{"compound": "bare copper(111)", "system": "(diisopropylamino)silane adsorbed on a full inhibitor layer of butanethiol (bound by BuSH → C4H9S* + ½ H2; 6.1 per nm²), 1.48 nm² supercell, gas pressure 10 Pa", "method": "transition-state theory on rev-vdW-DF2//r²SCAN+rVV10", "remark": "not checked against measurements; with estimated vibrations", "lg θeq for molecular adsorption at 250 °C, with no reactions considered": -11.1}
{"compound": "MgO", "space_group": "Fm-3m", "system": "P on O's site, in its lowest form at each charge", "method": "HSE", "remark": "not checked against measurements", "hydrostatic strain-induced shift in formation energy for charge state q = -1 at ΔV/V = -1.5%, with EF at the valence band maximum [meV]": 392, "hydrostatic strain-induced shift in formation energy for charge state q = -1 at ΔV/V = +1.5%, with EF at the valence band maximum [meV]": -383, "ΔEf at -2% biaxial strain in the (001) plane, lowest-energy defect orientation, q = -1, EF = E_VBM [meV]": 694, "ΔEf at +2% biaxial strain in the (001) plane, lowest-energy defect orientation, q = -1, EF = E_VBM [meV]": -692, "change in defect formation energy at -1% strain under uniaxial stress along [110] for charge state -1, most favorable orientation, Fermi level at the VBM [meV]": 136, "change in defect formation energy at +1% strain under uniaxial stress along [110] for charge state -1, most favorable orientation, Fermi level at the VBM [meV]": -212}
{"compound": "the gas-phase dissociative electron attachment e⁻ + Si(OMe)3 → Si(OMe)2 + OCH3⁻", "method": "r²SCAN-D4//ωB97X-D3(BJ)", "remark": "not checked against measurements", "thermodynamic threshold energy at 0 K [eV]": 1.50}
{"compound": "exchange reaction Pt(CH2CHCH2)2(g) + SiH2Cl2(g) → Pt(CH2CHCH2)Cl(g) + SiH2ClCH2CHCH2(g)", "method": "r²SCAN-D4//ωB97X-D3(BJ)", "remark": "not checked against measurements", "enthalpy of reaction at 298 K [kJ mol⁻¹]": 64.5}